Simulation summary

| Formula | Case | Functional | Remark | Result |
|---|---|---|---|---|
| wurtzite GaN | point defect Pt(Ga), charge 0, spin 3/2, about C3v symmetry, nucleus: N with 3 Ga at 1.93 to 1.94 Å and 1 Pt at 2.10 Å, 2.1 Å from the atom with the most spin, mean of 4 alike | hybrid DFT (HSE06) | - | p-projected spin magnetization within the atom's PAW sphere 0.185 electrons |
| amorphous InGaZnO4 | H atom (of a hydroxyl; nearest O at 0.971 and 2.20 Å; its O has Ga at 1.97 Å (which has 5 O), Ga at 2.09 Å (5 O), Zn at 2.35 Å (5 O)) at interstitial H (charge -1; as a hydroxyl; nearest metals Ga at 2.5 Å, Ga at 2.5 Å, Ga at 2.8 Å, Ga at 2.9 Å and In at 3.0 Å) | HSE06 on r2SCAN geometries | such values missed their lab check, which had only other elements; a learned potential made the glass; metals trap two of the electrons, and in HSE06 such forms are almost never as stable as charge +1; includes a lasting rearrangement of the glass | ²H quadrupolar coupling constant (C_Q) 0.279 MHz; quadrupolar asymmetry parameter η_Q 0.02 |
| Si(111), with one H on each top Si atom | etch step (*Si)SiH2Cl + HF(g) + H2O(g) → *SiH + H2O(g) + SiH2ClF(g) (HF breaking the last Si-Si back bond, with H2O as the proton's relay), 1.15 nm² cell | transition-state theory on HSE06-D3(BJ)//r2SCAN+rVV10 with a CCSD(T) cluster correction | r2SCAN+rVV10 missed its lab check on barriers | log₁₀[k(25 °C)/s⁻¹] for reaction from the adsorbed complex -10.1; log₁₀[k(250 °C)/s⁻¹] for reaction from the adsorbed complex -1.5; log₁₀[k(600 °C)/s⁻¹] for reaction from the adsorbed complex 3.0 |
| the aqueous cleavage of the Si-O bond of Si(CH3)2(CH2OC(O)(C(CH3)(=CH2)))-OCH2CH3 by acid hydrolysis with H3O⁺ | 3 further explicit waters, etchant at 1 mol/L, associative path | PBE0-D3(BJ)/SMD//B3LYP-D4 | this method missed its lab check; the change with temperature is unreliable | log10(k_Eyring/s⁻¹) per bond at 80 °C with 1 mol/L etchant 0.9; log10(k_Eyring/s⁻¹) per bond at 160 °C with 1 mol/L etchant 1.2 |
| oxygen vacancy in amorphous In–Ga–Zn–O (In:Ga:Zn = 1:3:6) | O environment 1Ga + 3Zn, 11-site mean | hybrid DFT (HSE06) | a learned potential made the glass; not checked against measurements | lowest single-hop vacancy migration barrier, charge +2 0.72 eV |
| calcium–niobium neutral-atom pair in isolation | lowest-energy spin-unrestricted solution found | scalar-relativistic r2SCAN | - | expectation value of S² at a separation of 2 Å 8.94; expectation value of S² at a separation of 2.2 Å 9.17; expectation value of S² at a separation of 2.4 Å 9.27 |
| gas-phase reaction SeF2 + NH3 → SeF(NH2) + HF | - | r2SCAN-D4//PBE0-D3(BJ) | not checked against measurements | reaction enthalpy at 298 K -50.5 kJ/mol |
| methylated amorphous SiO2 (a model of SiOCH), with 2.8 Si-CH3 and 1.4 OH per nm² | reaction O-H* + RuCpEt(CO)2 → O-RuEt(CO)2* + CpH (RuCpEt(CO)2 = dicarbonyl(cyclopentadienyl)(ethyl)ruthenium) at a full inhibitor layer of (dimethylamino)trimethylsilane (bound by SiMe3(NMe2) + H* → SiC3H9* + C2H7N; 0.7 per nm²), 1.45 nm² cell, gas at 10 Pa | transition-state theory on ωB97M-V//r2SCAN+rVV10 | not checked against measurements; one patch of a glass that a learned potential made; the slab may have a lower form; with estimated vibrations | Arrhenius activation energy for reaction from the adsorbed state (250 °C) 1.90 eV; log10 of the forward rate constant from the adsorbed state (s⁻¹) at 250 °C -5.9; lg(k_rev/s⁻¹), T = 250 °C 7.6; E_a,des of the gaseous product at 250 °C (Arrhenius) 0.98 eV; base-10 logarithm of the product desorption rate constant in s⁻¹ at 250 °C 8.0; log10 of the reaction probability at 250 °C -18.3 |
| I-adsorbed Cu(111) (θ = 6.1 I/nm², initially adsorbate-free surface) | removal of one surface atom as CuI2(g), A = 0.66 nm² per surface cell | r2SCAN+rVV10 | not checked against measurements; an upper bound | removal energy at the easiest site found, with any ligands taken from the surface 5.61 eV |
| surface reaction Al(CH3)3I* + TiI3* → Al(CH3)2I* + Ti(CH3)I3* on the Al-terminated γ-TiAl(110) surface | - | rev-vdW-DF2 | this method missed its lab check; the saddle is only one stage's, and another may be higher; a lower minimum lies just before the saddle; DFT didn't follow the whole path; a reactant or product has no intact minimum | activation energy relative to the separately adsorbed reactants 0.13 eV |
| HF-induced Ge-Ge bond breaking in GeHF2-GeH3 (a germanium cluster model) in water | 3 added explicit waters, c(etchant) = 1 mol/L, along the associative path | ωB97M-V/SMD//B3LYP-D4 | this method missed its lab check; in ωB97M-V/SMD it lies below a neighboring minimum, so is no barrier from that side | G_rel of the Ge–F bond-forming, H-transfer transition state TS1 (25 °C, zero at separated reactants) 27.1 kJ/mol; G_rel of the 3rd TS (H transfer, T = 25 °C, zero at separated reactants) 153.3 kJ/mol |
| W(110) whose terrace holds 5.3 Cl atoms per nm² | etch step *WO2 + *Cl → WO2Cl(g) (the W is an adatom, and takes Cl from the terrace), A = 1.13 nm² per surface cell | transition-state theory on r2SCAN+rVV10 | not checked against measurements; the products lie above the transition state | log10 of the rate coefficient for barrier crossing in s⁻¹ at 25 °C 0.7; log10 of the rate coefficient for barrier crossing in s⁻¹ at 250 °C 6.0; log10 of the rate coefficient for barrier crossing in s⁻¹ at 600 °C 8.8 |
| the aqueous cleavage of the Al-O bond of Al(OH)2(H2O)-OSi(OH)3 (a cluster model of a silicate of Al) by F⁻ | 3 further explicit waters, etchant at 1 mol/L, a path on which the metal first binds the new group | ωB97M-V/SMD//B3LYP-D4 | this method missed its lab check; includes the metal's uptake of water; the metal may hold too few waters; forms with a further bridge, which can be much lower, were left out | ΔE_elec of the product complex vs. separated reactants -115.0 kJ/mol |
| H2S adsorbed on the hydroxylated bixbyite In2O3 (111) surface (3.4 bridging OH nm⁻²) | intact molecule, surface coverage 0.56 nm^-2 | r2SCAN+rVV10 | at best metastable, as a reacted form is lower in r2SCAN+rVV10 | total Bader charge summed over the adsorbate atoms, net of nuclear charge -0.02 e; change in vacuum level on adsorption 0.31 eV |
| O2⁺ formation from gas-phase O3 (e⁻ + O3 → O2⁺ + O + 2e⁻) | parent molecule: ozone | B2GP-PLYP-D3(BJ)//ωB97X-D3(BJ) | this method's mean absolute error is over its lab check's limit | thermochemical threshold at 0 K 12.34 eV |
| Si dangling bond with two Si and one O back bonds near the Si(001)/Al2O3 interface | 0.6 Å into the Si from interface 1, the upper (001) face of Si against Al2O3, total charge 0, reaction: Si-H + H′2 → Si-H′ + HH′ | r2SCAN+rVV10 + transition-state theory with a kT/h prefactor | one path at one site in one model; the same calculation in HSE06 missed its lab check | lg(k_f/s⁻¹), ZPE-corrected, at 125 °C -13.1; lg(k_f/s⁻¹), ZPE-corrected, at 400 °C -2.3; log10 of the ZPE-corrected reverse rate constant in s⁻¹ at 125 °C -13.1; log10 of the ZPE-corrected reverse rate constant in s⁻¹ at 400 °C -2.3 |